r2SCAN+rVV10 gives a C atom (in CH2O2; bonded to H and 2 O, and to Si of the surface) of reacted HCOOH (inserted into a surface Si-Si bond) on Cl/Si(100)-(2×1) (1 ML, one Cl per dimer atom) (coverage 0.85 per nm²) (remark: other products may be lower) a C–H bond length of 1.10 Å, a shortest C–O bond length of 1.40 Å, a max. C-O bond distance of 1.42 Å, a C(adsorbate)-Si(surface) bond distance of 1.90 Å and a perpendicular height above the outermost heavy atom of the adsorbate-free substrate of -0.5 Å.
r2SCAN+rVV10 gives a C atom (in a molecule with no bond to the surface; bonded to H and 2 N; C-N 1.32 to 1.34 Å) of intact adsorbed 1,2,4-triazole on amorphous SiO2 with 4.1 Si-CH3 per nm² (coverage 0.69 per nm²) (remark: one small patch, and a learned potential made the glass) a C–H bond length of 1.08 Å and a perpendicular height above the outermost heavy atom of the adsorbate-free substrate of -2.5 Å.
r2SCAN+rVV10 predicts that a C atom (in C5H9N2, which has no bond to the surface; bonded to H, C and N; one of 2 alike) of reacted 1,3-dimethylimidazol-2-ylidene (turned into C5H9N2 (with H from the slab, with no bond to the surface)) on Ru(0001) with 1 ML of H in fcc sites (coverage 0.99 per nm²) (remark: other products may be lower) has a C–H bond length of 1.08 Å, a C–C bond length of 1.36 Å, a C–N bond length of 1.38 Å and a perpendicular height above the outermost heavy atom of the adsorbate-free substrate of 3.7 Å.
r2SCAN+rVV10 gives a C atom (in CH3Al; bonded to 3 H and Al) of the adsorbed product of the step O-H* + O-AlMe2* → (O)2AlMe* + CH4 (earlier: AlMe3 monomer binds at O-H and loses Me as CH4) on hydroxylated alpha-phase Al₂O₃ (0001) with 15.3 × 10¹⁴ bridging OH groups per cm² (coverage 0.73 per nm²) (remark: the product may have lower forms) a C–H bond length of 1.09 Å, a C–Al bond length of 1.94 Å and a perpendicular height above the outermost heavy atom of the adsorbate-free substrate of 3.0 Å.